Computed values

Q: What does PBEsol on HSE06 geometries give for Co on C's site in C (Fd-3m) (charge -2, spin 3/2, about Td symmetry, nucleus: C with 4 C at 1.52 to 1.55 Å, 3.92 Å from the atom with the most spin, mean of 12 alike)?
A: The isotropic ¹³C hyperfine coupling a is 10.7 MHz, the axial ¹³C hyperfine coupling b (A∥ = a + 2b) is 0.87 MHz and the net spin on the atom (in its Voronoi cell) is 0.021 electrons.

Q: What does HSE06 hybrid DFT give for a B-for-C substitution paired with a Sc-for-Si substitution in 4H-silicon carbide (4H polytype, charge -1, spin 1/2, on the hexagonal site of C and the quasi-cubic site of Si, about Cs symmetry, nucleus: C with 4 Si at 1.86 to 1.90 Å, 2.82 Å from the atom with the most spin, mean of 2 alike)?
A: The isotropic ¹³C hyperfine coupling a is 25.4 MHz, the axial ¹³C hyperfine coupling b (A∥ = a + 2b) is 4.35 MHz, the net spin on the atom (in its Voronoi cell) is 0.044 electrons, the net s spin on the atom (in its PAW sphere) is 0.004 electrons and the net p spin on the atom (in its PAW sphere) is 0.022 electrons.